Computed values

A neutral In-on-Te antisite defect (In_Te) (site 3 of 5) in a sheet of InSb5Se4Te5 (calculated in a cell of 30 atoms) was studied in r2SCAN (remark: doubtful), where its workfunction equals 4.21 eV.
the KZnP (11-20) surface (P63/mmc, No. 194) (8.1 Å slab) was studied in PBEsol, where its surface energy γ equals 0.59 J m-2.
Within LDA, InGa2Al3P6 (P-4m2, No. 115) is found to have a calculated width of the largest electronic gap close to E_F of 1.474 eV and a calculated gap between the highest occupied and lowest unoccupied levels of 1.474 eV.
Rh incorporated on the Ti sublattice (Rh_Ti) (3-fold site) in Ti8C5 (R-3m, No. 166) (substituted fraction x = 1/16) was studied in HSE06 (remark: doubtful: it includes the strain energy of another functional's geometry), where its substitution energy E_sub equals 1.05 eV.
Nb5Co (Cmmm, No. 65) was studied in MACE-MPA-0 (machine-learned potential), where its G_VRH equals 44.83 GPa, its Hill-averaged Young's modulus equals 124.9 GPa, its Poisson's ratio ν_H in the Hill approximation equals 0.393, its longitudinal wave velocity of the polycrystalline aggregate equals 5.449 km s⁻¹, its polycrystalline shear wave velocity equals 2.288 km s⁻¹ and its θ_D from the mean sound velocity equals 300.1 K.
Ga substituting for Al (next to 2 Al) in Y3CuAl3 (P-1) (1 in 12) was studied in PBEsol, where its substitution energy E_sub equals -0.65 eV.
Within PBEsol, Ti5Al2N3 (R-3m, No. 166) is found to have a DOS near E_F (about ±0.4 eV) of 0.452 states/eV per atom.
Within r2SCAN, Zn incorporated on the Fe sublattice (Zn_Fe) in LiLa2FeO6 (R-3, No. 148) (substituted fraction x = 1/4) (remark: not the ground state) is found to have an a of 5.502 Å, a lattice constant c of 13.00 Å, an average distance from the dopant site to its 6 nearest neighbors of 1.954 Å and a volume change per atom of 1.304 %.
the LiFeSi2O6 pyroxene (110) surface (C2/c, No. 15) (12.6 Å slab) was studied in r2SCAN (remark: not the ground state), where its surface energy γ equals 0.73 J m-2.
Fe2P2O7 (C2/m) was studied in r2SCAN, where its a equals 6.513 Å, its b lattice parameter equals 8.024 Å and its lattice constant c equals 4.688 Å.
Within HSE12, a (100) film of CaRuP (about 12 Å thick (on the ordered crystal's own axes), with Sr for the outermost Ca) is found to have a DOS near E_F (about ±0.2 eV) of 0.451 states/eV per atom.
Within r2SCAN, a film with its surfaces parallel to the (001) planes of HfGe (approx. thickness 10 Å, Ni instead of the outermost Ge) is found to have a workfunction of 4.04 eV.
Within r2SCAN, the IrCo6Ni5 (001) surface (Immm, No. 71) (5.2 Å slab) is found to have an average nearest-neighbor distance ⟨d_NN⟩ of 2.451 Å, a z_max − z_min of the slab's atomic positions of 3.479 Å and a separation of the closest pair of atoms of 2.426 Å.
S incorporated on the Cl sublattice (S_Cl) in PbN3Cl (P21/m, No. 11) (substituted fraction x = 1/6) was studied in HSE06 (remark: doubtful), where its M_tot per cell equals 1 μB.
La2PdGa10 (I4/mmm, No. 139) was studied in PBEsol, where its enthalpy of formation equals -0.56 eV atom⁻¹.
A neutral vacancy on the S sublattice (V_S) (site 3 of 5) in MgZn5S5Se (Pm, No. 6) (24-atom simulation cell, with respect to the elemental phases) was studied in HSE06, where its ΔE_f equals 4.13 eV.
A neutral vacancy on the Sn sublattice (V_Sn) in Cd3Sn3WO12 (R3, No. 146) (calculated in a cell of 38 atoms) was studied in HSE06, where its calculated gap between the highest occupied and lowest unoccupied levels equals 1.592 eV, its M_tot per cell equals 2 μB and its max. atomic spin moment m_s equals 0.810 μB.
Within r²SCAN+rVV10, Pb incorporated on the In sublattice (Pb_In) (12-fold site) in ScPdIn2 (C2/m, No. 12) (substituted fraction x = 1/16) is found to have a substitution energy E_sub of 0.29 eV.
The (100) surface of CaPt2AlSi (P4/nmm) (16.5 Å film) was studied in optB86b-vdW, where its DOS near E_F (about ±0.2 eV) equals 0.519 states/eV per atom.
Within SCAN+rVV10, a neutral Fe-on-Mn antisite defect (Fe_Mn) in FeMnAl2 (P4/mmm, No. 123) (calculated in a cell of 32 atoms) (remark: doubtful) is found to have a DOS near E_F (about ±0.4 eV) of 0.464 states/eV per atom, a spin polarization around the Fermi energy of -17.78 %, a M_tot per cell of 30.95 μB and a max. atomic spin moment m_s of 3.403 μB.
Within HISS, a neutral vacancy on the Np sublattice (V_Np) in NpAs2 (neptunium diarsenide) (P4/nmm, No. 129) (calculated in a cell of 24 atoms) (remark: doubtful) is found to have a M_tot per cell of 20.08 μB.
Within HSE06, the Ga3N2P (100) surface (Imm2, No. 44) (5.1 Å slab) is found to have a surface energy γ of 1.18 J m-2.
Within HISS+SOC, the (10-10) surface of TiNbSi (P-62m) (5.9 Å film) is found to have a DOS near E_F (about ±0.2 eV) of 0.755 states/eV per atom.
A neutral H interstitial in CaCr2Se4 (P2/m) (28-atom cell) was studied in HSE06, where its calculated width of the largest electronic gap close to E_F equals 0.566 eV, its calculated gap between the highest occupied and lowest unoccupied levels equals 0.203 eV, its M_tot per cell equals 25 μB and its max. atomic spin moment m_s equals 3.554 μB.